Task: estimate the ωB97X-D3(BJ) result for the product complex of the gas-phase ligand exchange NiCl2 + Ga(CH3)3 → Ni(CH3)Cl + Ga(CH3)2Cl (triplet).
Answer: d(Ga–Cl) for the bond formed by the reaction 2.38 angstrom and MBO(Ga–Cl) for the bond formed during the reaction 0.49